LAK on r2SCAN geometries run on low-density amorphous InGaZnO4 (5.24 g/cm³), In atom (bonded to 5 O; 3.39 Å from the defect) at an O vacancy holding two H (charge +2; as one H on metal and a hydroxyl; the missing O was bonded to 2 Ga and 2 Zn; nearest metals Ga at 1.8 Å, Ga at 1.9 Å, Zn at 2.6 Å, Zn at 3.4 Å and Zn at 3.6 Å) (remark: such values missed their lab check, which had only other elements; a learned potential made the glass; includes a lasting rearrangement of the glass) finished: C_Q (e²qQ/h) of ¹¹⁵In = -244 MHz